Calculated properties

HSE06+D3 gives CCl3F3Si (C2/m) (at 1.5 GPa) (remark: doubtful: two programs disagree under rVV10) a ΔV/V of -13.59 %.
PET-OMat-S (machine-learned potential) gives orthorhombic YAlCo (Pnma) a bulk modulus B of 91 GPa.
mBEEF predicts that tetragonal AmOCl (americium(III) oxychloride) (P4/nmm) (+2.25% uniaxial strain along [110], other dimensions held) (remark: doubtful) has a calculated VBM–CBM gap of 0.00 eV.
DFT-PBEsol gives tetragonal FeMn (P4/mmm) (remark: doubtful) a D(E) averaged from about 0.2 eV below to about 0.2 eV above EF of 1.483 states/eV per atom, a ⟨vF⟩ of 3.221 10⁵ m/s and a ΔE relative to the CuPt-type structure of -16.76 meV per atom.
DFT (LDA) gives tetragonal In₃AuAs₂Se₂ (P4̄m2) a formation energy per atom of -0.17 eV/atom.
DFT-HSE06 predicts that PuAl3 (Pm-3m) (remark: doubtful: the cells may be in different spin or electronic states, so their differences needn't come from the stated change) has a cell volume per atom of 19.4 Å3/atom.
DFT-PBEsol predicts that rhombohedral Al₅In₂As₄P₃ (R3m) (at 0.5 GPa) has a hole effective mass (harmonic mean over directions) of 0.259 m0.
PBEsol+DMFT predicts that hexagonal CrZr₆Sb₂ (P6̄2m) (-1% uniaxial strain along [1-100]) has a largest paramagnetic-state d-shell local moment at long times of 0.485 μB, a largest instantaneous d-electron local moment of 2.090 μB and a mass enhancement factor of 1.089.
DFT-r2SCAN gives CaPb2 (R-3m) an a of 4.669 angstrom, a c of 16.20 angstrom, a ρ of 7.403 g/cm^3 and an average distance from each atom to its closest neighbor of 3.161 angstrom.
r2SCAN+SOC gives rhombohedral CdPtSr₂ (R3m) a D(E) averaged from about 0.2 eV below to about 0.2 eV above EF of 0.576 states/eV per atom.
DFT-PBEsol predicts that monoclinic Ni₈As₂P (C2/m) (+1.6% biaxial strain in the (001) plane, other dimensions held) has a calculated VBM–CBM gap of 0.00 eV.
MACE-MPA-0 (machine-learned potential) predicts that tetragonal Sn₂ZrBaO₆ (P4mm) has a cell volume per atom of 15.1 Å3/atom.
PBE0 predicts that Ga2SnTe (I-42d) (+3% uniaxial strain along [100]) has a calculated smallest direct gap of 0.997 eV.
DFT-PBEsol predicts that rhombohedral AlIn₄N₄Sb (R3m) (-2% biaxial strain in the (0001) plane) has a calculated VBM–CBM gap of 0.00 eV.
LC-ωPBE predicts that triclinic C₉H₅N (P1̄) (+1.5% biaxial strain in the (001) plane, other dimensions held) has a calculated VBM–CBM gap of 9.12 eV.
r2SCAN+rVV10 gives tetragonal Al₄FeCo₂ (I4mm) (remark: doubtful: it includes the strain energy of another functional's geometry) a formation energy per atom of -0.23 eV/atom.
DFT-r2SCAN gives orthorhombic ReLi₃O₄ (Imm2) (remark: doubtful) a hole effective mass (harmonic mean over directions) of 0.763 m0.
DFT-PBEsol gives tetragonal Pt₄Fe₂MoCu (P4/mmm) (+0.75% biaxial strain in the (001) plane) a cell volume per atom of 13.8 Å3/atom.
rev-vdW-DF2 gives trigonal BaAt₂ (P3̄m1) a conduction-band effective mass of 0.24 m0.
MACE-MPA-0 (machine-learned potential) gives rhombohedral VTa₂HfC₃ (R3m) (+1% biaxial strain in the (0001) plane) a strain-induced change in total energy of 3.958 meV per atom and a mean biaxial stress (tension positive) of 5.167 GPa.
DFT-PBEsol predicts that rhombohedral WAu₂Se (R3̄m) has a ΘD (elastic) of 168.9 K.
DFT-r2SCAN gives rhombohedral SnCaC₂O₆ (R3̄) (+3% biaxial strain in the (0001) plane) a cell volume per atom of 13.3 Å3/atom.
DFT-r2SCAN predicts that rhombohedral Nb₂WV₂ (R3̄m) (on the lattice of V2WMn2) has a bulk modulus B of 433 GPa.
DFT-HSE06 predicts that monoclinic IrMnO₄ (P2/m) (+1% biaxial strain in the (100) plane) (remark: doubtful) has a largest atomic spin magnetic moment of 3.251 μB.
DFT-PBEsol gives trigonal In₄NP₂As (P3m1) a formation energy per atom of -0.01 eV/atom.
SOGGA gives tetragonal AuMgCa₂N (P4/mmm) (on the lattice of Ca2MgZnN) a D(E) averaged from about 0.2 eV below to about 0.2 eV above EF of 0.537 states/eV per atom, a modulus of rigidity (Hill average) of 34.86 GPa, a Young's modulus (Voigt–Reuss–Hill average) of 87.47 GPa, an elastic constant C11 of 112.0 GPa, an elastic constant C12 of 21.84 GPa and an elastic constant C13 of 36.51 GPa.
PET-MAD-S 1.6 (machine-learned potential) gives cubic Rh₃W (Pm3̄m) a formation energy per atom of -0.23 eV/atom.
rev-vdW-DF2 gives tetragonal MnTe (manganese(II) telluride) (P4/nmm) (remark: not the ground state; doubtful) a ⟨vF⟩ of 2.520 10⁵ m/s.
DFT-r2SCAN gives AgBaCoH6 (F-43m) a cell volume per atom of 11.1 Å3/atom.
DFT-PBEsol gives Sc3Fe2Au (P4/mmm) an elastic constant C44 of 44.34 GPa, a νH of 0.326, a vL (polycrystal) of 4.971 km/s, a transverse sound velocity vt of the polycrystalline aggregate of 2.527 km/s and a ΘD (elastic) of 335.8 K.
DFT-r2SCAN gives TiMo2TaSi4 (Pmm2) (+2.4% biaxial strain in the (100) plane) (remark: doubtful) a strain-induced change in total energy of 14.52 meV per atom.
DFT-r2SCAN gives monoclinic PbCs₂Cl₄ (C2/m) a lowest ω_opt(Γ) (< 0 if imaginary) of 37.24 1/cm.